Calculated properties

| crystal | theory | remark | result |
|---|---|---|---|
| Ru solute diffusion along the fcc-Rh Σ7 (321)/[-111] symmetric tilt GB | r2SCAN | this method missed its lab check | Q along [-111] (formation + migration) 2.06 eV; Q along [1-45] (formation + migration) 2.23 eV |
| H diffusion along the Σ13 (31-40)[0001] symmetric tilt grain boundary in hcp Ru | r2SCAN | this method missed its lab check | Q along [0001] (formation + migration) 0.21 eV; Q along [5-720] (formation + migration) 0.76 eV; activation energy difference relative to bulk diffusion, along the easiest direction -0.31 eV; activation enthalpy of s·δ·Dgb relative to volume diffusion, lowest-energy direction -0.53 eV |
| W solute diffusion in the bcc Mo lattice | r2SCAN | this method missed its lab check | Q (formation + migration) 4.71 eV |
| GB diffusion of Bi in the Σ5 (310)[001] symmetric tilt GB of fcc Cu | r2SCAN | this method missed its lab check | Q along [001] (formation + migration) 1.84 eV; Q along [1-30] (formation + migration) 2.01 eV; activation energy difference relative to bulk diffusion, along the easiest direction 0.38 eV; activation enthalpy of s·δ·Dgb relative to volume diffusion, lowest-energy direction -1.29 eV |
| grain boundary diffusion of Cl along the Σ3(111)[1-10] symmetric tilt boundary of fcc Ir | r2SCAN | this method missed its lab check | Q along [1-10] (formation + migration) 3.12 eV; Q along [11-2] (formation + migration) 3.12 eV; activation energy difference relative to bulk diffusion, along the easiest direction -0.07 eV; activation enthalpy of s·δ·Dgb relative to volume diffusion, lowest-energy direction -0.70 eV |